Simulation summary

rev-vdW-DF2 run on Pd8InGa2 (Immm) (remark: doubtful: it includes the strain energy of another functional's geometry) finished: E_f = -0.44 eV atom⁻¹
r²SCAN run on Al4N3P (P3m1), neutral N vacancy (site 1 of 3), 32-atom cell, from the pure elements finished: formation enthalpy = 6.12 eV
LDA run on MoN (P63/mmc), K substituting for Mo (site 1 of 2), 1 in 16 finished: average DOS within approximately ±0.4 eV of the Fermi level = 0.396 states/eV per atom
r2SCAN+rVV10 run on tetragonal NiTiGe (P4/nmm, no. 129) finished: average DOS within approximately ±0.4 eV of the Fermi level = 0.530 states/eV per atom
HSE06 run on tetragonal Al₂CuNiLa(100) (P4/nmm, no. 129), 6.3 Å film finished: average DOS within approximately ±0.2 eV of the Fermi level = 0.627 states/eV per atom
r²SCAN run on LaCeCoNiN (Imma) finished: average DOS within approximately ±0.4 eV of the Fermi level = 0.985 states/eV per atom, spin polarization around the Fermi energy = 29.55 %, maximum site-projected spin moment = 1.213 μB
r²SCAN run on orthorhombic Ni₃Pt₄Co₃Fe₆ (Cmmm, no. 65) finished: average DOS within approximately ±0.4 eV of the Fermi level = 0.592 states/eV per atom, spin polarization around the Fermi energy = -59.30 %, maximum site-projected spin moment = 3.219 μB
HSE06 run on Cs2PoI6 (Fm-3m) finished: calculated direct band gap = 2.748 eV
HSE06 run on rhombohedral InAg₃Au(112̄0) (R3m, no. 160), 8.9 Å film (remark: doubtful: it includes the strain energy of another functional's geometry) finished: surface energy = 0.64 J/m2
r2SCAN+D3(BJ) run on Hf3Ti4N7 (R-3m), H substituting for N (site 4 of 4), 4.76% H finished: average DOS within approximately ±0.4 eV of the Fermi level = 0.355 states/eV per atom
r²SCAN run on orthorhombic Ga₄Au₂YCa (Amm2, no. 38), neutral antisite Au on the Ca sublattice (AuCa), 32-atom cell finished: average DOS within approximately ±0.4 eV of the Fermi level = 0.291 states/eV per atom
rSCAN run on tetragonal RhIrTi₄ (P4/mmm, no. 123), neutral antisite Rh on the Ir sublattice (RhIr), 24-atom cell, from the pure elements (remark: doubtful: it includes the strain energy of another functional's geometry) finished: formation enthalpy = 0.35 eV
HSE06 run on orthorhombic ordered Cd₀.₂₅Hg₀.₇₅S₀.₅Te₀.₅ (Amm2, no. 38), neutral Te vacancy (VTe) (next to 4 Hg), 32-atom cell, from the pure elements (remark: doubtful: it includes the strain energy of another functional's geometry) finished: formation enthalpy = 1.54 eV
HSE06 run on monoclinic lithium trivanadate (P2₁/m, no. 11), neutral O vacancy (Vac_O) (site 7 of 8), 48-atom cell (remark: doubtful) finished: calculated width of the largest electronic gap close to EF = 1.300 eV
PBEsol run on Ca2Ag4Zn3Al (C222), Ga substituting for Zn (8-fold site), 1 in 9 finished: substitution energy E_sub = -0.31 eV
HSE06 run on V3Cr5 (Im-3m), Ni substituting for Cr (next to 8 Cr), 1 in 20 finished: substitution energy E_sub = 0.00 eV